Computed values

orthorhombic NaTaO$_{3}$ (Pnma, #62), p-type conduction; HSE06 + SOC; Seebeck coefficient α for a doping density of 1e+18/cm³ at 900 K: 907 uV/K; Seebeck coefficient α for a doping density of 1e+19/cm³ at 900 K: 708 uV/K; Seebeck coefficient α for a doping density of 1e+20/cm³ at 900 K: 510 uV/K; Seebeck coefficient α for a doping density of 1e+21/cm³ at 900 K: 311 uV/K
HgGaSbTe (R3m, #160), p-type conduction; r2SCAN + SOC (remark: The undoped crystal's own electrons and holes change the coefficient by 10 μV/K or more up to 10¹⁸ per cm³ at 300 K, up to 10¹⁹ at 600 K and up to 10²⁰ at 900 K, and the second set's often at heavier doping and lower temperature too. Those values, of which some even have their sign reversed, hang on the gap, and on giving electrons and holes the same relaxation time. r2SCAN can close a real gap. HSE06 gives these bands a gap of 0.01 eV); peak thermoelectric power factor per relaxation time at 300 K for a thermopower magnitude of 100 μV/K or more: 3.0 ×10¹⁰ W/(m K² s); peak thermoelectric power factor per relaxation time at 600 K for a thermopower magnitude of 100 μV/K or more: 12 ×10¹⁰ W/(m K² s)